DFT results

When cubic MnCoRuSb (space group F-43m) is calculated with r²SCAN, the mean Bader basin volume (Mn) is 10.7 Å³, the mean Bader basin volume (Co) is 12.2 Å³, the mean Bader basin volume (Ru) is 17.1 Å³ and the mean Bader basin volume (Sb) is 17.2 Å³.
When Sc2Pd8P (space group Immm) is calculated with r²SCAN, the mean Bader basin volume (Sc) is 9.9 Å³, the mean Bader basin volume (Pd) is 17.6 Å³ and the mean Bader basin volume (P) is 12.4 Å³.
We ran r2SCAN+U on monoclinic CsNiO2 (space group C2/m) and found that its mean Bader basin volume (Cs) is 36.9 Å³, its mean Bader basin volume (Ni) is 13.0 Å³ and its mean Bader basin volume (O) is 16.2 Å³.
When monoclinic Ba2Au2Ga (space group C2/m) is calculated with r²SCAN, the mean Bader basin volume (Ba) is 29.6 Å³, the mean Bader basin volume (Au) is 35.5 Å³ and the mean Bader basin volume (Ga) is 24.8 Å³.
We ran r²SCAN on La2AgZn4In3 (space group P-4m2) and found that its mean Bader basin volume (La) is 24.7 Å³, its mean Bader basin volume (Ag) is 23.3 Å³, its mean Bader basin volume (Zn) is 18.9 Å³ and its mean Bader basin volume (In) is 25.2 Å³.
We ran r2SCAN+rVV10 on monoclinic Sb2AsP (space group Pm) and found that its mean Bader basin volume (Sb) is 25.1 Å³, its mean Bader basin volume (As) is 24.5 Å³ and its mean Bader basin volume (P) is 24.0 Å³.
When orthorhombic In3Ga9Al2 (space group Immm) is calculated with r²SCAN, the mean Bader basin volume (In) is 23.0 Å³, the mean Bader basin volume (Ga) is 19.8 Å³ and the mean Bader basin volume (Al) is 14.2 Å³.
When monoclinic LaMg9Zn3 (space group C2/m) is calculated with r²SCAN, the mean Bader basin volume (La) is 28.5 Å³, the mean Bader basin volume (Mg) is 11.6 Å³ and the mean Bader basin volume (Zn) is 45.5 Å³.
We ran r²SCAN on rhombohedral YScS2 (space group R3m) and found that its mean Bader basin volume (Y) is 16.9 Å³, its mean Bader basin volume (Sc) is 10.8 Å³ and its mean Bader basin volume (S) is 25.5 Å³.
When monoclinic NaCePu2Se4 (space group P2/m) is calculated with r2SCAN+rVV10, the mean Bader basin volume (Na) is 9.2 Å³, the mean Bader basin volume (Ce) is 21.9 Å³, the mean Bader basin volume (Pu) is 22.5 Å³ and the mean Bader basin volume (Se) is 33.4 Å³.
When tetragonal V2RhGa (space group I4/mmm) is calculated with r²SCAN, the mean Bader basin volume (V) is 11.5 Å³, the mean Bader basin volume (Rh) is 17.1 Å³ and the mean Bader basin volume (Ga) is 13.6 Å³.
When tetragonal BiAlRuO6 (space group P42nm) is calculated with r²SCAN, the mean Bader basin volume (Bi) is 13.0 Å³, the mean Bader basin volume (Al) is 3.3 Å³, the mean Bader basin volume (Ru) is 10.5 Å³ and the mean Bader basin volume (O) is 12.2 Å³.
We ran r²SCAN on monoclinic Zr4PdCu3 (space group Cm) and found that its mean Bader basin volume (Zr) is 16.0 Å³, its mean Bader basin volume (Pd) is 22.4 Å³ and its mean Bader basin volume (Cu) is 18.7 Å³.
We ran r²SCAN on SrRh2Ga2 (space group I4/mmm) and found that its mean Bader basin volume (Sr) is 18.2 Å³, its mean Bader basin volume (Rh) is 21.6 Å³ and its mean Bader basin volume (Ga) is 17.4 Å³.
We ran r²SCAN on orthorhombic Ta2Ru5P (space group Pbam) and found that its mean Bader basin volume (Ta) is 12.0 Å³, its mean Bader basin volume (Ru) is 15.2 Å³ and its mean Bader basin volume (P) is 13.4 Å³.
When monoclinic La2YHfN4 (space group P2/m) is calculated with r²SCAN, the mean Bader basin volume (La) is 19.1 Å³, the mean Bader basin volume (Y) is 12.9 Å³, the mean Bader basin volume (Hf) is 11.8 Å³ and the mean Bader basin volume (N) is 15.0 Å³.
We ran r²SCAN on tetragonal La2Pd3PtAs4 (space group P-4m2) and found that its mean Bader basin volume (La) is 21.6 Å³, its mean Bader basin volume (Pd) is 18.6 Å³, its mean Bader basin volume (Pt) is 21.7 Å³ and its mean Bader basin volume (As) is 19.1 Å³.
We ran r²SCAN on orthorhombic LaRh5As2 (space group Immm) and found that its mean Bader basin volume (La) is 20.2 Å³, its mean Bader basin volume (Rh) is 16.8 Å³ and its mean Bader basin volume (As) is 14.7 Å³.
When monoclinic Sr2(PO4)I (space group P21/c) is calculated with r²SCAN, the mean Bader basin volume (Sr) is 18.4 Å³, the mean Bader basin volume (P) is 2.8 Å³, the mean Bader basin volume (O) is 15.9 Å³ and the mean Bader basin volume (I) is 56.7 Å³.
When orthorhombic SrNp2F11 (space group Ibam) is calculated with r2SCAN+U, the mean Bader basin volume (Sr) is 16.6 Å³, the mean Bader basin volume (Np) is 15.4 Å³ and the mean Bader basin volume (F) is 16.2 Å³.
When Zn2Si2SbAs3 (space group C2) is calculated with r²SCAN, the mean Bader basin volume (Zn) is 16.4 Å³, the mean Bader basin volume (Si) is 15.9 Å³, the mean Bader basin volume (Sb) is 32.6 Å³ and the mean Bader basin volume (As) is 28.6 Å³.
When orthorhombic Rb2Fe2O(AsO4)2 (space group Pnma) is calculated with r2SCAN+U, the mean Bader basin volume (Rb) is 26.8 Å³, the mean Bader basin volume (Fe) is 7.7 Å³, the mean Bader basin volume (As) is 7.8 Å³ and the mean Bader basin volume (O) is 16.0 Å³.
We ran r2SCAN+U on triclinic Li8Ti4O11 (space group P1) and found that its mean Bader basin volume (Li) is 3.0 Å³, its mean Bader basin volume (Ti) is 9.0 Å³ and its mean Bader basin volume (O) is 13.9 Å³.
When orthorhombic La2FeNiSi4 (space group Amm2) is calculated with r²SCAN, the mean Bader basin volume (La) is 21.0 Å³, the mean Bader basin volume (Fe) is 13.9 Å³, the mean Bader basin volume (Ni) is 14.4 Å³ and the mean Bader basin volume (Si) is 19.0 Å³.
We ran r2SCAN+rVV10 on orthorhombic Ba4BiSbO (space group Cmcm) and found that its mean Bader basin volume (Ba) is 29.6 Å³, its mean Bader basin volume (Bi) is 60.7 Å³, its mean Bader basin volume (Sb) is 58.6 Å³ and its mean Bader basin volume (O) is 17.3 Å³.
When tetragonal RhPt6Ag (space group P4/mmm) is calculated with r²SCAN, the mean Bader basin volume (Rh) is 13.3 Å³, the mean Bader basin volume (Pt) is 16.0 Å³ and the mean Bader basin volume (Ag) is 13.4 Å³.
We ran r²SCAN on orthorhombic Ti6Pd5Sn (space group Cmmm) and found that its mean Bader basin volume (Ti) is 11.2 Å³, its mean Bader basin volume (Pd) is 20.6 Å³ and its mean Bader basin volume (Sn) is 22.3 Å³.
When tetragonal Ti3MnPt12 (space group P4/mmm) is calculated with r²SCAN, the mean Bader basin volume (Ti) is 8.7 Å³, the mean Bader basin volume (Mn) is 9.9 Å³ and the mean Bader basin volume (Pt) is 17.1 Å³.
When monoclinic Na4CuPd3O8 (space group C2/m) is calculated with r2SCAN+U, the mean Bader basin volume (Na) is 7.9 Å³, the mean Bader basin volume (Cu) is 11.6 Å³, the mean Bader basin volume (Pd) is 12.9 Å³ and the mean Bader basin volume (O) is 12.7 Å³.
We ran r2SCAN+rVV10 on Sr4P2O (space group Cmce) and found that its mean Bader basin volume (Sr) is 19.7 Å³, its mean Bader basin volume (P) is 44.3 Å³ and its mean Bader basin volume (O) is 15.5 Å³.
When monoclinic CaYAg6 (space group C2/m) is calculated with r²SCAN, the mean Bader basin volume (Ca) is 12.9 Å³, the mean Bader basin volume (Y) is 15.2 Å³ and the mean Bader basin volume (Ag) is 22.3 Å³.
We ran r2SCAN+U on Sr3Cr2O8 (space group C2) and found that its mean Bader basin volume (Sr) is 16.4 Å³, its mean Bader basin volume (Cr) is 7.4 Å³ and its mean Bader basin volume (O) is 14.5 Å³.